| Compound | Space group | Case | Method | Work function [eV] |
|---|---|---|---|---|
| (110) WTaGe2Si2 surface | No. 123 | d_slab = 9.3 Å | DFT-r2SCAN | 4.34 |